HSE run on monoclinic gallium oxide, Be substitutional on Ga adjacent to a Sn substitutional on Ga, charge +1, spin 1/2, on the Ga site with 4 O at a mean 1.84 Å and the Ga site with 6 O at a mean 2.00 Å, about Cs symmetry, nucleus: Ga with 6 O at 1.94 to 2.09 Å, 4.18 Å from the atom with the most spin, mean of 2 alike (remark: the isotropic part lacks core polarization) finished: isotropic ⁶⁹Ga hyperfine coupling a = -3.27 MHz, axial ⁶⁹Ga hyperfine coupling b (A∥ = a + 2b) = 0.22 MHz
r²SCAN on HSE06 geometries run on hexagonal gallium nitride, Ge substitutional on Ga adjacent to a Li substitutional on Ga, charge +1, spin 1, about C1 symmetry, nucleus: Ga with 4 N at 1.92 to 1.96 Å, 1.94 Å from the atom with the most spin (remark: the isotropic part lacks core polarization; in a test radical the isotropic part was over 25% off the all-electron value) finished: isotropic ⁶⁹Ga hyperfine coupling a = -51.0 MHz, axial ⁶⁹Ga hyperfine coupling b (A∥ = a + 2b) = 0.61 MHz